1. C11b Si2W, neutral H in an interstitial position (H_{i}), (001) biaxial strain ε = +1%, 27-atom cell, W-rich limit: r2SCAN meta-GGA (remark: doubtful: it includes the strain energy of another functional's geometry) formation energy 1.52 eV
2. Hf2CN (space group P-3m1), neutral C-on-N antisite, 36-atom cell, from the pure elements: PET-MAD-S 1.6 (machine-learned potential) formation energy 2.16 eV
3. Si2N2O (space group Cmc21), neutral N vacancy, 30-atom cell, from the pure elements: BLYP+D3(BJ) (remark: doubtful: it includes the strain energy of another functional's geometry) formation energy 5.84 eV
4. fluorite-type LuH2 (space group Fm-3m), neutral Lu vacancy, 24-atom cell, H-rich: PET-MAD-S 1.6 (machine-learned potential) formation energy -0.17 eV
5. trigonal Cd3SeTe2 (space group P3m1), neutral vacant Cd site (Va_{Cd}) (next to 1 Se and 3 Te), 24-atom supercell, elemental reference states: PET-OMat-S+D3(BJ) (machine-learned potential) formation energy 2.45 eV
6. Al2Se3 (space group Cc), neutral Se vacancy (site 1 of 3), 30-atom cell, Al-rich: DFT (PBEsol) formation energy 0.63 eV
7. monoclinic ordered Sn0.2Si0.3Ge0.5 (space group Cm), neutral vacant Si site (Va_{Si}) (site 1 of 2), 30-atom supercell, elemental reference states: DFT (PBEsol) (remark: doubtful) formation energy 2.00 eV
8. trigonal Mg8S4Se3Te (space group P3m1), neutral Te self-interstitial (Te_{i}), 48-atom supercell, elemental reference states: optB88-vdW (remark: doubtful: it includes the strain energy of another functional's geometry) formation energy 2.55 eV
9. WMo3Se2Te6 (space group Pmm2), neutral H interstitial, 24-atom cell, from the pure elements: PET-MAD-S 1.6 (machine-learned potential) (remark: doubtful: it includes the strain energy of another functional's geometry) formation energy 0.34 eV
10. L12 Pd3Pt (space group Pm-3m), neutral vacant Pd site (Va_{Pd}), 32-atom host supercell, Pt-rich regime: MACE-MPA-0 (machine-learned potential) formation energy 1.21 eV
11. monoclinic ordered Si0.5Ge0.5 (space group Cm), neutral Si self-interstitial (Si_{i}), 36-atom host supercell, Ge-rich regime: DFT (PBEsol) formation energy 3.24 eV
12. cubic PtSiTi (space group F-43m), neutral Li in an interstitial position (Li_{i}), 24-atom supercell, elemental reference states: r2SCAN meta-GGA (remark: doubtful: it includes the strain energy of another functional's geometry) formation energy 0.35 eV